compound; symmetry; theory; result
Cu₂HgBr₆; No. 15; r2SCAN+U+rVV10; energy of formation -0.41 eV per atom
Ba₂RhZn₆; No. 164; r²SCAN; "unscreened plasma energy of free electrons 4.18 eV; least unscreened plasma energy over polarisations 3.92 eV; lowest plasmon 10.19 eV; plasmonic quality −ε1/ε2 at 633 nm 0.40; sunlight absorbed by an opaque piece 39 %; daylight through a 10 nm film 34 %"
HfTiC₂; No. 166; r²SCAN; "states at Fermi level with spin-orbit coupling 0.13 per eV per atom; cohesive energy with spin-orbit coupling 7.46 eV/atom"
Y₂CuIn₈; No. 123; r²SCAN; "mean Bader basin volume (Y) 17.2 Å³; mean Bader basin volume (Cu) 16.1 Å³; mean Bader basin volume (In) 26.2 Å³"
Th₃AuC; No. 63; r²SCAN; "interband ε2 (0.5 eV) 82; interband ε2 (0.75 eV) 56; interband ε2 (1 eV) 46; interband ε2 (1.25 eV) 40; interband ε2 (1.5 eV) 33; interband ε2 (2 eV) 20"
PtCu5Al2; Pbam; r²SCAN; "absorption of a small sphere in water (400 to 700 nm) 24 μm²/μm³; absorption of a small sphere in water (700 to 1350 nm) 2.8 μm²/μm³"
FePd2; I4/mmm; r²SCAN; energy of formation -0.16 eV per atom
TaFeB₄; No. 191; r²SCAN; "mean Bader charge (Ta) 1.58 e; mean Bader charge (Fe) 0.88 e; mean Bader charge (B) -0.62 e"
WNi₂RhPt₂; No. 26; r²SCAN; "mean Bader basin volume (W) 13.0 Å³; mean Bader basin volume (Ni) 10.6 Å³; mean Bader basin volume (Rh) 14.5 Å³; mean Bader basin volume (Pt) 16.3 Å³"
Y2Cu3Au; Fmmm; r²SCAN; "reflectance (450 nm) 41 %; reflectance (550 nm) 71 %; reflectance (633 nm) 77 %; reflectance (650 nm) 77 %"
antipovite (Cu₅O₂(PO₄)₂); -; r2SCAN shifted to the HSE06 gap; "refractive index at long wavelengths 1.93; electronic permittivity 3.74; refractive index at 589 nm 2.01; birefringence at long wavelengths 0.199; birefringence at 589 nm 0.232; Abbe number 15"
EuPd₂; No. 227; r²SCAN; "interband ε2 (3 eV) 11; interband ε2 (5 eV) 6.5"
HgMnI₂; No. 166; HSE06; "calculated least direct gap 3.06 eV; calculated band gap with spin-orbit coupling 2.63 eV"
LaPt2GaAl; I-4m2; r²SCAN; "plasma frequency 5.62 eV; rms Fermi velocity 6.15 ×10⁵ m/s; resistivity times mean free path 10.1 ×10⁻¹⁶ Ω m²; lowest plasma frequency 3.74 eV; highest plasma frequency 6.36 eV; resistivity times mean free path along best axis 7.89 ×10⁻¹⁶ Ω m²"
RbMnBr2Cl; R-3m; HSE06; calculated least direct gap 4.64 eV
CsCuMnBr₆; No. 1; r2SCAN+U+rVV10; "energy above hull 77 meV/atom; density 4.52 g/cm³"
Ag₄Au₅; No. 139; r²SCAN; "shear modulus 25.5 GPa; Young's modulus 71.7 GPa; Poisson ratio 0.41; density 15 g/cm³; hydrostatic bulk modulus 131 GPa; universal anisotropy index 1.1"
RbAg₂AsSe₄; No. 23; HSE06; calculated band gap 0.73 eV
RbMn(O₂)Cl₃; No. 54; r2SCAN+U+rVV10; "nearest neighbours (O–O) 1.29 Å; nearest neighbours (Mn–O) 2.00 Å; nearest neighbours (Mn–Cl) 2.27 Å; nearest neighbours (Rb–O) 3.17 Å"
Ga₈BiAs₇; No. 216; r2SCAN shifted to the HSE06 gap; "refractive index at long wavelengths 3.52; electronic permittivity 12.4; refractive index at 589 nm 4.14; onset of direct absorption at 1 per μm 0.64 eV; calculated onset above band gap 0.06 eV; onset of direct absorption at 10 per μm 2.13 eV"
Sc₆Ni₁₆Al₇; No. 225; r²SCAN; "electrons per atom (filled shells, Sc 3d) 1.8; band centre from the Fermi level (filled shells, Sc 3d) -2.11 eV; electrons per atom (filled shells, Ni 3d) 8.9; band centre from the Fermi level (filled shells, Ni 3d) -2.06 eV; electrons per atom (filled shells, Al 3p) 2.6; band centre from the Fermi level (filled shells, Al 3p) -3.38 eV"
LaAc₂P₃; No. 71; r2SCAN+rVV10 shifted to the HSE06 gap; "refractive index at long wavelengths 3.75; electronic permittivity 14.1; refractive index at 589 nm 3.05; birefringence at long wavelengths 0.012; birefringence at 589 nm 0.014; onset of direct absorption at 1 per μm 0.62 eV"
Cs₂MgNp₂Se₆; No. 12; r2SCAN+rVV10; calculated least direct gap 1.25 eV
Ba₃GaPu₂O₉; No. 164; r²SCAN; states at Fermi level with spin-orbit coupling 0.33 per eV per atom
Cs₃Sr₂Br₄Cl₃; No. 44; r2SCAN+rVV10; "electrons per atom (filled shells, Cs 5p) 6.0; band centre from the valence band top (filled shells, Cs 5p) -6.49 eV; electrons per atom (filled shells, Br 4p) 5.8; band centre from the valence band top (filled shells, Br 4p) -0.65 eV; electrons per atom (filled shells, Cl 3p) 5.8; band centre from the valence band top (filled shells, Cl 3p) -1.31 eV"
NbWMoMn; F-43m; r²SCAN; "interband ε2 (3 eV) 27; interband ε2 (5 eV) 18"
Ti₃Fe₈Si; No. 160; r²SCAN; net moment 1.25 μB per atom
Cs₄PtAs₂; No. 166; HSE06; "sizes of the largest moments within atomic spheres (Pt) 0.52 μB; sizes of the largest moments within atomic spheres (As) 0.20 μB"
PbCd₂F₈; No. 121; r²SCAN; mean electron mass 0.43 electron masses
Tl2ZnSnF6; R-3; r²SCAN; energy of formation -2.22 eV per atom
Nb₄Ni₂N; No. 227; r²SCAN; "reflectance (450 nm) 51 %; reflectance (550 nm) 54 %; reflectance (633 nm) 55 %; reflectance (650 nm) 56 %"
AuGa5Te8; C2; r2SCAN+rVV10; "electrons per atom (filled shells, Au 5d) 9.8; band centre from the valence band top (filled shells, Au 5d) -3.80 eV; electrons per atom (filled shells, Ga 4s) 1.2; band centre from the valence band top (filled shells, Ga 4s) -7.42 eV; electrons per atom (filled shells, Ga 4p) 1.9; electrons per atom (filled shells, Te 5s) 1.7"